With DFT-HSE06, we obtain for yttrium-site vanadium in cubic yttrium sesquioxide (charge -1, spin 3/2, on the Y site with 6 O at a mean 2.28 Å, about S6 symmetry, nucleus: Y with 6 O at 2.23 to 2.33 Å, 3.45 Å from the atom with the most spin, mean of 6 alike) (remark: hardly checked against measurements for such a metal; the isotropic part lacks core polarization) a ⁸⁹Y HFC principal value (smallest in magnitude) of -0.60 MHz, a ⁸⁹Y principal hyperfine coupling constant (intermediate in magnitude) of -0.70 MHz and a ⁸⁹Y principal hyperfine coupling constant (largest in magnitude) of -0.92 MHz.